Calculated properties

Calculations on the formation of [WO(C3H4O3)(OH)2(H2O)] from [WO2(OH)2(H2O)2] and C3H6O3 in aqueous solution with release of 2 H2O (ligand, in any protonation state: L-lactate) with r²SCAN-D4/SMD//B3LYP-D4 with 12 explicit outer waters (remark: not checked against measurements, and ωB97M-V/SMD's mean absolute error on binding constants is 1.8 log units) yield a base-10 logarithm of the equilibrium constant at 25 °C of 2.8.
Calculations on the reaction GeH4(g) → GeH3* + H* (dissociative adsorption) at the two atoms of one dimer (bare Ge and bare Ge) on clean 2×1 Si(001) with all top-layer sites occupied by germanium (slab model with a 2.36 nm² lateral cell) with transition-state theory on r²SCAN+rVV10 (remark: this method missed its lab check on barriers) yield a base-10 logarithm of the per-site rate (s⁻¹, per free site) of barrier crossing from the gas at 1 Torr and 400 °C of 1.0, a base-10 logarithm of the per-site rate (s⁻¹, per free site) of barrier crossing from the gas at 1 Torr and 600 °C of 1.5, a base-10 logarithm of the per-site rate (s⁻¹, per free site) of barrier crossing from the gas at 1 Torr and 800 °C of 1.9, a base-10 logarithm of the per-site rate (s⁻¹, per free site) of barrier crossing from the gas at 1 Torr and 1000 °C of 2.2, a log k (base 10, s⁻¹) referenced to the adsorbed state, T = 400 °C of 7.6 and a log k (base 10, s⁻¹) referenced to the adsorbed state, T = 600 °C of 8.6.
Calculations on the gas-phase reaction RuI3 + NH3 → RuI2(NH2) + HI with transition-state theory on ωB97M-V//PBE0-D3(BJ) (remark: not checked against measurements; the products need a change of spin; the barrier from the reactants' complex may be much higher) yield a log10 of the pseudo-first-order rate constant in s⁻¹ at 100 Pa of co-reactant and 200 °C of -5.3, a log10 of the pseudo-first-order rate constant in s⁻¹ at 100 Pa of co-reactant and 300 °C of -3.8 and a log10 of the pseudo-first-order rate constant in s⁻¹ at 100 Pa of co-reactant and 400 °C of -2.7.
With r²SCAN with semicore states, we obtain for an O atom (bonded to 2 Ga and 1 Zn at 1.85 to 1.94 Å) in amorphous InGaZnO4 (cooled at 270 K/ps) (defect-free, quenched sample 6) (remark: such values missed their lab check; a learned potential made the glass) a C_Q(¹⁷O) of 5.09 MHz.
With r²SCAN+rVV10, we obtain for hydroxyl-terminated monoclinic ZrO2(-111) with 4.5 bridging OH/nm², loaded with 4.5 HCl/nm² (periodic surface cell, 1.33 nm² in area) (remark: a rebuilt layer, which a real surface needn't reach; from a provisional projection) a mean ICOHP for Cl-Zr pairs where the added Cl binds to 1 Zr of -3.84 eV and an avg. Cl-Zr bond order from ICOBI, added Cl on 1 Zr of 0.65.
With r²SCAN+rVV10, we obtain for tetrakis(dimethylamido)hafnium adsorbed on a full inhibitor layer of butylphosphonic acid (bound by BuPO3H2 → PC4H10O3* + ½ H2; 5.9 per nm²), less one molecule per cell, on bare Mo(110) (1.54 nm² cell) (remark: not checked against measurements; the reference layer relaxed to a lower form) an adsorption energy for molecular (undissociated) adsorption, negative if favourable of -0.63 eV.
With rev-vdW-DF2//r²SCAN+rVV10, we obtain for the reaction O-H* + Hf(MeCp)2Me(OMe) → O-Hf(MeCp)2Me* + MeOH (Hf(MeCp)2Me(OMe) = methoxo(methyl)bis(methylcyclopentadienyl)hafnium) on amorphous SiO2 surface bearing 4.1 OH groups per nm² (1.45 nm² of surface per supercell) (remark: not checked against measurements; one patch of a glass that a learned potential made; the reference surface relaxed to a lower form; the slab has a lower form) an energy of the adsorbed products relative to the separated reactants of -1.04 eV, a ΔE_rxn (separated reactants → separated products) of -0.98 eV and a ΔE_des (gaseous product) of 0.06 eV.
Calculations on the etch step *RuO3 + *Cl → RuO3Cl(g) (the Ru is an adatom, and takes Cl from the terrace) on (0001) surface of ruthenium carrying 4.0 Cl per nm² on the terrace (periodic surface cell, 1.01 nm² in area) with transition-state theory on r²SCAN+rVV10 (remark: not checked against measurements; a higher saddle may lie on the way; a lower path may exist; a structure isn't fully relaxed; the products lie above the transition state) yield a log10 of the rate constant of the barrier-crossing step at 25 °C, with k in s⁻¹ of -6.3, a log10 of the rate constant of the barrier-crossing step at 250 °C, with k in s⁻¹ of 2.3 and a log10 of the rate constant of the barrier-crossing step at 600 °C, with k in s⁻¹ of 6.9.